Computed values

Task: estimate the r2SCAN+rVV10 result for BiNaS2 in C2/c.
Answer: magnetic moment 0.00 Bohr magnetons per atom

Task: estimate the r2SCAN+rVV10 result for CuY2CsSe4 in Cmcm.
Answer: magnetic moment 0.00 Bohr magnetons per atom